## rhombohedral lanthanum aluminum oxide, interstitial Ta atom
DFT-r2SCAN results
remark: this charge state isn't settled
nearest-neighbour Ta–O distance, charge state +2: 1.93 angstrom
nearest-neighbour Ta–O distance, charge state +1: 2.03 angstrom
nearest-neighbour Ta–O distance, charge state 0: 2.04 angstrom
nearest-neighbour Ta–O distance, charge state -1: 2.11 angstrom